Simulation summary

## trigonal Bi2Ge2Te5 (P3m1, trigonal)
DFT-HSE06 results
calculated band gap: 0.61 eV

## Sm2(CN2)3 (C2/m)
DFT-r2SCAN results
remark: 4f levels left out
calculated band gap: 2.80 eV

## monoclinic HgPtSe3 (C2/m, monoclinic)
DFT-HSE06 results
calculated band gap: 0.85 eV

## Ra2TeF2 (P-3m1)
r²SCANh results
calculated band gap: 2.75 eV

## monoclinic NaPSeS2 (P2_1, monoclinic)
DFT-HSE06 results
calculated band gap: 3.41 eV

## Ni4P (Cmcm)
DFT-PBE results
calculated band gap: 0.00 eV

## monoclinic Ag9FeO10 (C2/m, monoclinic)
r²SCAN+U results
calculated band gap: 0.00 eV

## rhombohedral InAsF6 (R-3, rhombohedral)
DFT-HSE06 results
calculated band gap: 4.78 eV

## tetragonal Cs2Cu2TiS4 (P4_2/mcm, tetragonal)
HSEsol results
calculated band gap: 2.44 eV

## monoclinic GaBS3 (Cc, monoclinic)
DFT-r2SCAN results
calculated band gap: 2.39 eV

## tetragonal Li2SiN2 (P4_2/nmc, tetragonal)
DFT-r2SCAN results
calculated band gap: 2.90 eV

## SrMgBiF (P4/nmm)
DFT-HSE06 results
calculated band gap: 1.35 eV

## cubic V3Co (Pm-3n, cubic)
DFT-PBE results
calculated band gap: 0.00 eV

## monoclinic Cu2Nb3S6 (Cm, monoclinic)
DFT-r2SCAN results
calculated band gap: 0.00 eV

## monoclinic AlPO4 (P2_1, monoclinic)
DD-r²SCANH results
calculated band gap: 10.61 eV
observed: AlPO4 (phase not stated): optical gap 8.1 eV

## tetragonal TlCu2S2 (I4/mmm, tetragonal)
HSEsol results
calculated band gap: 0.00 eV